{"formula": "trigonal sodium scandium zirconium selenide (NaScZr2Se6)", "sg": "#162", "xc": "r2SCAN+rVV10", "atomic volume [Å^3/atom]": 26.6}
{"formula": "cubic potassium yttrium chloride (K3YCl6)", "sg": "#225", "xc": "r2SCAN+rVV10", "atomic volume [Å^3/atom]": 33.2}
{"formula": "orthorhombic scandium rhodium iridium boride (Sc2Rh3Ir3B)", "sg": "#42", "case": "non-spin-polarized", "xc": "r2SCAN", "atomic volume [Å^3/atom]": 14.2}
{"formula": "tetragonal barium zinc sulfide (BaZnS2)", "sg": "#122", "xc": "r2SCAN", "atomic volume [Å^3/atom]": 24.9}